Relaxed structures from a DFT study of AlH(CH3) adsorbed on Al-terminated Al3Ta(110) precovered with 17.9 Ta per nm²

They can include metastable forms and reference structures, such as a clean host or a free molecule. Learned potentials proposed many of the starting structures, and made any amorphous part.

A slab (Al67CH4Ta43), relaxed in rev-vdW-DF2 with the first 48 atoms held:
115
Lattice="10.8783 0 0 -2.7196 12.8247 0 0 0 27.5" pbc="T T F"
Al 1.36 2.138 6
Al 4.079 2.138 6
Al 6.799 2.138 6
Al 9.518 2.138 6
Al -1.36 6.412 6
Al 1.36 6.412 6
Al 4.079 6.412 6
Al 6.799 6.412 6
Al -1.36 10.687 6
Al 1.36 10.687 6
Al 4.079 10.687 6
Al 6.799 10.687 6
Al 0 0 7.36
Ta 2.72 0 7.36
Al 5.439 0 7.36
Ta 8.159 0 7.36
Ta 0 4.275 7.36
Al 2.72 4.275 7.36
Ta 5.439 4.275 7.36
Al 8.159 4.275 7.36
Al 0 8.55 7.36
Ta 2.72 8.55 7.36
Al 5.439 8.55 7.36
Ta 8.159 8.55 7.36
Al 1.36 2.138 8.72
Al 4.079 2.138 8.72
Al 6.799 2.138 8.72
Al 9.518 2.138 8.72
Al -1.36 6.412 8.72
Al 1.36 6.412 8.72
Al 4.079 6.412 8.72
Al 6.799 6.412 8.72
Al -1.36 10.687 8.72
Al 1.36 10.687 8.72
Al 4.079 10.687 8.72
Al 6.799 10.687 8.72
Ta 0 0 10.079
Al 2.72 0 10.079
Ta 5.439 0 10.079
Al 8.159 0 10.079
Al 0 4.275 10.079
Ta 2.72 4.275 10.079
Al 5.439 4.275 10.079
Ta 8.159 4.275 10.079
Ta 0 8.55 10.079
Al 2.72 8.55 10.079
Ta 5.439 8.55 10.079
Al 8.159 8.55 10.079
Al -1.359 6.414 11.439
Al 1.361 6.423 11.43
Al 4.076 6.409 11.444
Al -1.359 10.679 11.428
Al 1.36 10.688 11.446
Al 6.801 10.686 11.439
Al 1.36 2.14 11.529
Al 4.068 2.134 11.461
Al 6.798 2.141 11.456
Al 9.53 2.147 11.454
Al 6.796 6.402 11.455
Al 4.083 10.692 11.454
Al 0.012 0.019 12.767
Al 5.433 0.007 12.79
Ta 8.173 0.009 12.809
Ta 0.006 4.318 12.775
Al 2.707 4.258 12.79
Ta 5.424 4.261 12.828
Al 8.165 4.265 12.793
Al 5.44 8.539 12.782
Ta 8.151 8.532 12.775
Al 0.001 8.554 12.771
Ta 2.728 8.568 12.789
Ta -0.007 12.79 12.786
Al 3.987 2.127 14.209
Al 6.818 2.144 14.218
Al 9.611 2.161 14.188
Al 6.782 6.384 14.234
Al 1.386 6.494 14.165
Al 4.115 6.454 14.184
Al 9.479 6.455 14.171
Al -1.386 10.616 14.162
Al 6.761 10.634 14.173
Al 1.403 10.652 14.195
Al 4.083 10.694 14.228
Al 1.362 2.138 15.15
Ta 8.114 12.665 15.447
Ta 5.49 0.059 15.522
Ta 8.132 4.263 15.517
Ta 2.754 4.453 15.494
Ta -0.012 8.541 15.502
Ta 5.443 8.532 15.498
Ta -0.004 4.498 15.576
Ta -0.005 12.596 15.597
Ta 8.161 0.032 15.681
Ta 8.124 8.529 15.677
Ta 2.75 8.552 15.709
Ta 5.457 4.13 15.753
Ta 9.894 2.122 16.916
Ta 3.647 2.094 16.993
Ta 4.108 6.406 17.04
Ta 6.793 10.672 17.034
Ta 6.931 2.134 17.11
Ta 6.833 6.326 17.06
Ta -1.34 6.487 17.075
Ta 1.371 6.578 17.145
Ta -1.375 10.522 17.111
Ta 1.384 10.677 17.121
Ta 4.013 10.792 17.079
Ta 1.347 0.763 17.733
Ta 1.317 3.526 17.709
Al 5.306 0.179 18.32
H 3.919 1.249 18.723
H 6.976 2.466 19.246
C 6.67 1.383 19.394
H 7.581 0.837 19.676
H 6.036 1.486 20.293

A slab (Al67CH4Ta43), relaxed in rev-vdW-DF2 with the first 48 atoms held:
115
Lattice="10.8783 0 0 -2.7196 12.8247 0 0 0 27.5" pbc="T T F"
Al 1.36 2.138 6
Al 4.079 2.138 6
Al 6.799 2.138 6
Al 9.518 2.138 6
Al -1.36 6.412 6
Al 1.36 6.412 6
Al 4.079 6.412 6
Al 6.799 6.412 6
Al -1.36 10.687 6
Al 1.36 10.687 6
Al 4.079 10.687 6
Al 6.799 10.687 6
Al 0 0 7.36
Ta 2.72 0 7.36
Al 5.439 0 7.36
Ta 8.159 0 7.36
Ta 0 4.275 7.36
Al 2.72 4.275 7.36
Ta 5.439 4.275 7.36
Al 8.159 4.275 7.36
Al 0 8.55 7.36
Ta 2.72 8.55 7.36
Al 5.439 8.55 7.36
Ta 8.159 8.55 7.36
Al 1.36 2.138 8.72
Al 4.079 2.138 8.72
Al 6.799 2.138 8.72
Al 9.518 2.138 8.72
Al -1.36 6.412 8.72
Al 1.36 6.412 8.72
Al 4.079 6.412 8.72
Al 6.799 6.412 8.72
Al -1.36 10.687 8.72
Al 1.36 10.687 8.72
Al 4.079 10.687 8.72
Al 6.799 10.687 8.72
Ta 0 0 10.079
Al 2.72 0 10.079
Ta 5.439 0 10.079
Al 8.159 0 10.079
Al 0 4.275 10.079
Ta 2.72 4.275 10.079
Al 5.439 4.275 10.079
Ta 8.159 4.275 10.079
Ta 0 8.55 10.079
Al 2.72 8.55 10.079
Ta 5.439 8.55 10.079
Al 8.159 8.55 10.079
Al 6.8 2.137 11.438
Al 9.531 2.147 11.438
Al 1.358 6.425 11.43
Al 4.079 6.408 11.433
Al -1.359 10.668 11.443
Al 1.357 10.686 11.445
Al 4.084 10.698 11.449
Al 1.358 2.136 11.532
Al 4.067 2.127 11.454
Al -1.362 6.418 11.459
Al 6.799 6.406 11.468
Al 6.805 10.681 11.456
Al -2.7 12.818 12.749
Al 5.435 0.003 12.794
Ta 8.184 0.018 12.802
Ta 0.008 4.321 12.77
Al 2.707 4.251 12.777
Ta 5.426 4.259 12.803
Al 8.167 4.278 12.795
Al -0.008 8.547 12.789
Al 5.442 8.55 12.781
Ta 8.146 8.529 12.829
Ta 2.727 8.57 12.771
Ta -0.006 12.784 12.781
Al 9.664 2.166 14.143
Al 3.999 2.116 14.183
Al 6.78 2.128 14.162
Al 4.115 6.447 14.162
Al 1.378 6.487 14.167
Al 9.463 6.463 14.234
Al -1.404 10.595 14.208
Al 1.39 10.646 14.187
Al 6.773 10.64 14.239
Al 4.089 10.719 14.219
Al 6.797 6.403 14.282
Al 1.41 2.148 15.139
Ta 8.151 12.732 15.417
Ta 5.479 0.026 15.528
Ta 8.165 4.127 15.518
Ta 2.774 4.438 15.47
Ta 5.385 8.548 15.484
Ta -0.02 8.551 15.526
Ta 0.028 4.475 15.582
Ta 2.709 8.565 15.646
Ta 0.02 12.611 15.587
Ta 8.167 0.197 15.661
Ta 5.47 4.206 15.683
Ta 8.078 8.546 15.894
Ta 9.959 2.108 16.92
Ta 3.746 2.152 16.929
Ta 6.734 2.082 17.03
Ta 4.15 6.451 17.047
Ta 6.943 6.143 17.099
Ta -1.304 6.395 17.082
Ta 1.452 6.545 17.134
Ta 1.424 10.62 17.075
Ta 4.18 10.757 17.072
Ta -1.322 10.602 17.159
Ta 6.859 10.967 17.158
Ta 1.404 0.767 17.718
Ta 1.401 3.51 17.716
Al 6.119 8.542 18.035
H 5.437 11.235 18.489
C 5.626 6.744 19.134
H 4.574 6.319 19.216
H 6.32 5.893 19.352
H 5.677 7.343 20.064

A slab (Al67CH4Ta43), relaxed in rev-vdW-DF2 with the first 48 atoms held:
115
Lattice="10.8783 0 0 -2.7196 12.8247 0 0 0 27.5" pbc="T T F"
Al 1.36 2.138 6
Al 4.079 2.138 6
Al 6.799 2.138 6
Al 9.518 2.138 6
Al -1.36 6.412 6
Al 1.36 6.412 6
Al 4.079 6.412 6
Al 6.799 6.412 6
Al -1.36 10.687 6
Al 1.36 10.687 6
Al 4.079 10.687 6
Al 6.799 10.687 6
Al 0 0 7.36
Ta 2.72 0 7.36
Al 5.439 0 7.36
Ta 8.159 0 7.36
Ta 0 4.275 7.36
Al 2.72 4.275 7.36
Ta 5.439 4.275 7.36
Al 8.159 4.275 7.36
Al 0 8.55 7.36
Ta 2.72 8.55 7.36
Al 5.439 8.55 7.36
Ta 8.159 8.55 7.36
Al 1.36 2.138 8.72
Al 4.079 2.138 8.72
Al 6.799 2.138 8.72
Al 9.518 2.138 8.72
Al -1.36 6.412 8.72
Al 1.36 6.412 8.72
Al 4.079 6.412 8.72
Al 6.799 6.412 8.72
Al -1.36 10.687 8.72
Al 1.36 10.687 8.72
Al 4.079 10.687 8.72
Al 6.799 10.687 8.72
Ta 0 0 10.079
Al 2.72 0 10.079
Ta 5.439 0 10.079
Al 8.159 0 10.079
Al 0 4.275 10.079
Ta 2.72 4.275 10.079
Al 5.439 4.275 10.079
Ta 8.159 4.275 10.079
Ta 0 8.55 10.079
Al 2.72 8.55 10.079
Ta 5.439 8.55 10.079
Al 8.159 8.55 10.079
Al 1.356 6.416 11.436
Al 4.074 6.414 11.44
Al 6.795 6.411 11.448
Al -1.362 10.679 11.423
Al 1.357 10.691 11.437
Al 6.799 10.69 11.441
Al 1.357 2.143 11.533
Al 4.067 2.128 11.457
Al 6.797 2.133 11.457
Al 9.532 2.145 11.464
Al -1.359 6.412 11.45
Al 4.082 10.698 11.455
Al 0.011 0.032 12.766
Al 5.435 0.009 12.809
Ta 8.175 0.007 12.821
Ta 0.005 4.314 12.816
Al 2.707 4.259 12.781
Ta 5.423 4.265 12.807
Al 8.163 4.27 12.768
Al -0.004 8.546 12.761
Al 5.433 8.549 12.787
Ta 8.146 8.536 12.786
Ta 2.721 8.569 12.777
Ta -0.01 12.784 12.782
Al -1.397 10.619 14.144
Al 3.972 2.105 14.193
Al 6.789 2.112 14.224
Al 9.597 2.159 14.216
Al 4.1 6.446 14.179
Al 6.772 6.42 14.213
Al 1.358 6.467 14.178
Al 9.481 6.451 14.207
Al 6.76 10.63 14.178
Al 1.408 10.655 14.165
Al 4.078 10.709 14.233
Al 1.355 2.123 15.158
Ta 8.126 12.648 15.442
Ta 8.068 4.267 15.463
Ta 2.713 4.428 15.476
Ta 5.427 8.549 15.515
Ta 0.013 8.596 15.478
Ta 5.458 0.035 15.556
Ta 0.012 12.566 15.593
Ta 5.398 4.176 15.668
Ta -0.045 4.478 15.69
Ta 2.764 8.533 15.664
Ta 8.119 8.53 15.699
Ta 5.409 12.821 15.728
Ta 9.947 1.984 16.947
Ta 3.701 2.156 16.935
Ta 4.135 6.424 17.032
Ta 6.922 2.315 17.116
Ta 6.85 6.282 17.066
Ta -1.289 6.599 17.127
Ta 1.364 6.639 17.111
Ta -1.356 10.528 17.141
Ta 1.382 10.591 17.081
Ta 4.042 10.739 17.076
Ta 6.838 10.748 17.06
Ta 1.439 0.697 17.738
Ta 1.295 3.443 17.764
Al 8.721 4.104 18.126
H 7.274 3.254 18.79
C 8.236 5.981 19.146
H 7.183 6.402 19.245
H 8.922 6.813 19.43
H 8.27 5.314 20.032

A slab (Al67CH4Ta43), relaxed in rev-vdW-DF2 with the first 48 atoms held:
115
Lattice="10.8783 0 0 -2.7196 12.8247 0 0 0 27.5" pbc="T T F"
Al 1.36 2.138 6
Al 4.079 2.138 6
Al 6.799 2.138 6
Al 9.518 2.138 6
Al -1.36 6.412 6
Al 1.36 6.412 6
Al 4.079 6.412 6
Al 6.799 6.412 6
Al -1.36 10.687 6
Al 1.36 10.687 6
Al 4.079 10.687 6
Al 6.799 10.687 6
Al 0 0 7.36
Ta 2.72 0 7.36
Al 5.439 0 7.36
Ta 8.159 0 7.36
Ta 0 4.275 7.36
Al 2.72 4.275 7.36
Ta 5.439 4.275 7.36
Al 8.159 4.275 7.36
Al 0 8.55 7.36
Ta 2.72 8.55 7.36
Al 5.439 8.55 7.36
Ta 8.159 8.55 7.36
Al 1.36 2.138 8.72
Al 4.079 2.138 8.72
Al 6.799 2.138 8.72
Al 9.518 2.138 8.72
Al -1.36 6.412 8.72
Al 1.36 6.412 8.72
Al 4.079 6.412 8.72
Al 6.799 6.412 8.72
Al -1.36 10.687 8.72
Al 1.36 10.687 8.72
Al 4.079 10.687 8.72
Al 6.799 10.687 8.72
Ta 0 0 10.079
Al 2.72 0 10.079
Ta 5.439 0 10.079
Al 8.159 0 10.079
Al 0 4.275 10.079
Ta 2.72 4.275 10.079
Al 5.439 4.275 10.079
Ta 8.159 4.275 10.079
Ta 0 8.55 10.079
Al 2.72 8.55 10.079
Ta 5.439 8.55 10.079
Al 8.159 8.55 10.079
Al 4.068 2.126 11.443
Al 6.799 2.138 11.443
Al -1.358 6.412 11.447
Al 1.359 6.432 11.442
Al 6.793 6.4 11.448
Al -1.358 10.676 11.429
Al 6.799 10.691 11.433
Al 1.362 2.135 11.529
Al 9.53 2.146 11.451
Al 4.074 6.418 11.454
Al 1.362 10.68 11.46
Al 4.08 10.691 11.474
Al 2.702 4.279 12.736
Al 0.012 0.024 12.78
Ta 8.174 0.017 12.803
Ta 0.007 4.312 12.778
Ta 5.416 4.261 12.808
Al 8.164 4.269 12.801
Al 0.006 8.547 12.79
Al 5.434 8.545 12.777
Ta 8.15 8.534 12.769
Ta 2.731 8.572 12.834
Ta -0.009 12.777 12.772
Al 2.713 12.821 12.794
Al 3.952 2.106 14.153
Al 6.773 2.158 14.173
Al 9.603 2.162 14.177
Al 6.793 6.384 14.212
Al 1.399 6.502 14.207
Al 4.103 6.469 14.237
Al 9.482 6.455 14.193
Al -1.372 10.616 14.16
Al 1.418 10.631 14.236
Al 6.769 10.659 14.162
Al 4.089 10.701 14.301
Al 1.314 2.119 15.137
Ta 2.721 4.354 15.389
Ta 5.429 0.099 15.513
Ta 8.093 4.217 15.542
Ta 5.503 8.535 15.474
Ta 0.029 8.554 15.527
Ta 8.112 12.657 15.479
Ta -0.034 4.483 15.583
Ta 8.175 8.582 15.64
Ta -0.017 12.622 15.581
Ta 8.132 0.169 15.672
Ta 5.418 4.204 15.681
Ta 2.808 8.569 15.921
Ta 9.882 2.127 16.934
Ta 3.673 2.171 16.913
Ta 6.739 2.114 17.036
Ta 6.741 6.431 17.038
Ta 3.894 6.148 17.123
Ta 9.396 6.413 17.063
Ta 1.287 6.492 17.145
Ta -1.416 10.532 17.132
Ta 1.308 10.701 17.104
Ta 6.686 10.707 17.094
Ta 4.04 10.991 17.163
Ta 1.346 0.766 17.716
Ta 1.352 3.515 17.701
Al 4.798 8.532 18.024
H 5.428 11.236 18.514
C 5.3 6.745 19.115
H 6.345 6.293 19.184
H 4.585 5.899 19.312
H 5.269 7.312 20.064

A slab (Al67CH4Ta43), relaxed in rev-vdW-DF2 with the first 48 atoms held:
115
Lattice="10.8783 0 0 -2.7196 12.8247 0 0 0 27.5" pbc="T T F"
Al 1.36 2.138 6
Al 4.079 2.138 6
Al 6.799 2.138 6
Al 9.518 2.138 6
Al -1.36 6.412 6
Al 1.36 6.412 6
Al 4.079 6.412 6
Al 6.799 6.412 6
Al -1.36 10.687 6
Al 1.36 10.687 6
Al 4.079 10.687 6
Al 6.799 10.687 6
Al 0 0 7.36
Ta 2.72 0 7.36
Al 5.439 0 7.36
Ta 8.159 0 7.36
Ta 0 4.275 7.36
Al 2.72 4.275 7.36
Ta 5.439 4.275 7.36
Al 8.159 4.275 7.36
Al 0 8.55 7.36
Ta 2.72 8.55 7.36
Al 5.439 8.55 7.36
Ta 8.159 8.55 7.36
Al 1.36 2.138 8.72
Al 4.079 2.138 8.72
Al 6.799 2.138 8.72
Al 9.518 2.138 8.72
Al -1.36 6.412 8.72
Al 1.36 6.412 8.72
Al 4.079 6.412 8.72
Al 6.799 6.412 8.72
Al -1.36 10.687 8.72
Al 1.36 10.687 8.72
Al 4.079 10.687 8.72
Al 6.799 10.687 8.72
Ta 0 0 10.079
Al 2.72 0 10.079
Ta 5.439 0 10.079
Al 8.159 0 10.079
Al 0 4.275 10.079
Ta 2.72 4.275 10.079
Al 5.439 4.275 10.079
Ta 8.159 4.275 10.079
Ta 0 8.55 10.079
Al 2.72 8.55 10.079
Ta 5.439 8.55 10.079
Al 8.159 8.55 10.079
Al -1.358 6.409 11.442
Al 1.361 6.423 11.432
Al 4.076 6.413 11.445
Al -1.359 10.679 11.426
Al 1.359 10.688 11.443
Al 6.8 10.688 11.438
Al 1.358 2.135 11.522
Al 4.069 2.129 11.453
Al 6.8 2.14 11.453
Al 9.529 2.145 11.457
Al 6.794 6.402 11.46
Al 4.083 10.694 11.458
Al 0.009 0.015 12.781
Al 5.433 0.014 12.794
Ta 8.175 0.012 12.812
Al 2.707 4.249 12.761
Ta 0.011 4.311 12.776
Ta 5.421 4.265 12.82
Al 8.165 4.268 12.812
Al -0.004 8.543 12.767
Al 5.439 8.544 12.791
Ta 8.15 8.531 12.764
Ta 2.726 8.57 12.785
Ta -0.012 12.786 12.786
Al -1.376 10.616 14.149
Al 3.996 2.11 14.185
Al 6.807 2.145 14.2
Al 9.624 2.153 14.19
Al 1.397 6.476 14.172
Al 4.122 6.456 14.191
Al 9.492 6.453 14.183
Al 6.769 10.647 14.178
Al 1.408 10.658 14.178
Al 4.098 10.708 14.241
Al 6.797 6.391 14.256
Al 1.368 2.115 15.147
Ta 2.778 4.391 15.432
Ta 5.486 0.051 15.511
Ta 0.036 8.57 15.489
Ta 5.455 8.562 15.516
Ta 8.132 12.653 15.481
Ta 8.139 4.215 15.551
Ta 0.014 4.476 15.587
Ta 0.026 12.594 15.604
Ta 8.151 0.095 15.712
Ta 5.468 4.182 15.74
Ta 2.761 8.563 15.681
Ta 8.135 8.568 15.677
Ta 9.918 2.12 16.94
Ta 3.713 2.156 16.937
Ta 4.002 6.312 17.03
Ta 4.047 10.84 17.05
Ta 6.817 2.135 17.053
Ta -1.374 6.518 17.092
Ta 1.349 6.548 17.114
Ta 6.74 6.45 17.121
Ta 1.348 10.611 17.068
Ta 6.79 10.68 17.077
Ta -1.406 10.54 17.189
Ta 1.389 0.765 17.724
Ta 1.372 3.503 17.706
Al 8.082 8.462 18.53
H 9.333 7.191 18.897
H 6.048 6.349 19.134
C 6.574 7.325 19.43
H 5.741 8.004 19.666
H 7.063 7.018 20.371
